Simulation summary

CpNiNO/N2O thermal ALD process for Ni on a Ni(111) surface, doses: 10 Pa for 2 s then 100 Pa for 10 s, with 5 s purges
functional: a mean-field microkinetic model on optB88-vdW//rev-vdW-DF2 (worse than guessing on published processes)
remark: this model missed its lab check; the model has no sink for the precursor's carbon, so any that stays limits growth; no growth of Ni, with solid C favoured; that may be false, as this functional puts deposition too far uphill
net Ni GPC at 100 °C: 0.00 atoms/nm²
net Ni GPC at 200 °C: 0.00 atoms/nm²

thermal atomic layer deposition of Ni2Si by sequential exposure to Ni(CH2CHCH2)2, SiHCl3 and H2 on the Ni-terminated (100) surface of δ-Ni2Si (lattice parameters b < a < c), doses: 10 Pa for 2 s then 100 Pa for 10 s then 100 Pa for 10 s, with 5 s purges
functional: a mean-field microkinetic model on r2SCAN+rVV10//rev-vdW-DF2 (worse than guessing on published processes)
remark: this model missed its lab check; growth from the precursor alone may be false; the precursor already loosens a ligand as it lands; the model has no sink for the precursor's carbon, so any that stays limits growth; unlimited, CVD-like growth from an endless supply of gas, off the film's composition, with solid C favoured
net Ni GPC at 300 °C: 390 atoms/nm²